Simulation summary

With LDA, we obtain for Y₄Te₃SeS₃ (#5) a m_e* of 0.30 m_e.

With PET-OMAD-S (machine-learned potential), we obtain for SnAuAg (#166) (remark: without LO-TO splitting) an ω_max(Γ) of 175 1/cm.

Calculations on RhTa (#123) with HSE12 yield a density of states N(E) averaged over approximately E_F ± 0.2 eV of 0.598 states/eV per atom and an avg. Fermi velocity v_F of 7.573 10⁵ m/s.

Calculations on GaAlP₂O₈ (#8) (at the lattice parameters of AlGaV₂O₈) with GGA-PBEsol yield a frequency of the lowest Γ-point optical mode (negative values denote imaginary frequencies) of -399.2 1/cm, a mean electronic dielectric constant ε_∞ of 3.909 and a static refractive index n(0) averaged over directions of 1.977.